Calculated properties

Zr on the Hf sublattice at the (110) twin boundary of monoclinic HfO2, substituting on the most compressed Hf site, charge 0, one solute atom per 1.15 nm² by r2SCAN (remark: not checked against measurements) => E_seg vs. substitutional solute in bulk HfO2 (E_seg < 0: segregation favored) 0.00 eV